| compound | symmetry | case | method | remark | result |
|---|---|---|---|---|---|
| monoclinic ZrO2 | P21/c | Hf on Zr's site next to Nb on Zr's site, charge +1, atom: O with 1 Hf at 2.15 Å, 2 Zr at 2.18 to 2.27 Å and 1 Nb at 2.28 Å, 2.2 Å from the defect | HSE06 ΔSCF on r2SCAN geometries | such values missed their lab check | O 1s BE shift referenced to the same crystallographic site in the pristine host 0.15 eV; O 1s XPS chemical shift vs. the mean of all oxygen sites in the defect-free crystal 0.40 eV |
| the gas-phase dissociative ionization e⁻ + CoCp(vtms) → CoCp⁺ + SiMe3(vinyl) + 2 e⁻ | - | vtms: vinyltrimethylsilane | ωB97M-V//ωB97X-D3(BJ) | not checked against measurements | 0 K thermochemical threshold energy 8.60 eV |
| α-AlF3(11-20) | - | reaction Al(C2H5)* + F* + C2H6(g) → Al(C2H5)2* + HF(g) at a top Al atom (originally bonded to 5 F), 1.39 nm² cell | rev-vdW-DF2//r2SCAN+rVV10 | not checked against measurements; a state may be metastable | reaction energy of the ligand's uptake 3.28 eV |
| Si (elemental silicon) | - | Al–Sn defect pair (Al_Si–Sn_Si), net spin 1 μB at charge 0 and 0 μB at charge -1 | DD-r2SCAN | the pair isn't bound at some charges | ΔQ (0/-1) 1.21 amu^½ Å; largest single-atom relaxation between charge states 0 and -1 0.06 Å |